Calculated properties

Crystal  Space group  Case  Method  Cell volume per atom [Å^3/atom]
SnSSe  Cm  +2% (001) biaxial strain  r2SCAN+D3(BJ)  25